Calculated properties

[r2SCAN meta-GGA] NaH2PO4·2H2O (P212121): calculated least direct gap = 6.02 eV